First-principles data

[HSE06] Ga6P3SbAs2 (Cm): calculated smallest direct gap = 0.988 eV
[PET-MAD-S 1.6 (machine-learned potential)] K5H4F (C2/m): volume = 21.4 Å³ per atom
[OFR2] TiCr3 (Immm): volume = 12.2 Å³ per atom
[PBEsol] mercury tungstate (I4_1/a): elastic constant C44 = -3.47 GPa
[PBEsol] HfZr2N (Immm): energy of formation = -1.01 eV per atom
[r2SCAN] Ba3Hf2O7 (I4/mmm), biaxial ε_∥ = -0.75%, (100) plane (remark: without LO-TO splitting): top optical phonon = 691 cm⁻¹
[SevenNet-l3i5 (machine-learned potential)] Ti4B3C (Cm): shear modulus (Hill average) = 138.5 GPa, Young's modulus (Hill average) = 342.1 GPa, highest zone-centre vibration of the computed cell = 680.2 cm⁻¹, Poisson's ratio (Hill average) = 0.235, longitudinal speed of sound in a polycrystal = 9.174 km/s, transverse speed of sound in a polycrystal = 5.401 km/s
[optB88-vdW] K2TiBr4Cl2 (I4/mmm) (remark: without LO-TO splitting): top optical phonon = 354 cm⁻¹
[PET-OMat-S+D3(BJ) (machine-learned potential)] Cu2Ga2Se3S (C2), at 1 GPa (remark: without LO-TO splitting): top optical phonon = 333 cm⁻¹
[PBEsol] Mg2BeZn3Te6 (P3m1) (remark: doubtful): mean lattice thermal conductivity at 300 K = 8.120 W/(m K), lattice thermal conductivity along the c axis at 300 K = 5.051 W/(m K), mean lattice thermal conductivity at 300 K with a single isotope of each element = 8.392 W/(m K)
[MS0] Sc3ZnO (Pm-3m): density of states within about 0.2 eV of the Fermi level = 0.432 states/eV per atom
[r2SCAN] Mn2NiAl3 (P4/mmm) (remark: doubtful): energy of formation = -0.44 eV per atom
[r2SCAN] NH4Br (Imm2): mean electronic relative permittivity = 2.504, long-wavelength refractive index (mean over directions) = 1.582 [experiment: NH4Br (solid, Pm-3m): electronic permittivity 2.9, refractive index 1.711 (single crystal, at 589.3 nm, 300 K)]
[r2SCAN] CaHfO3 (R3c): volume = 13.0 Å³ per atom
[PET-OMat-S (machine-learned potential)] GaB2N2P (I-4m2), biaxial ε_∥ = +2.4%, (001) plane: volume = 10.1 Å³ per atom
[HSE06] CsLaO2 (P63/mmc): volume = 21.1 Å³ per atom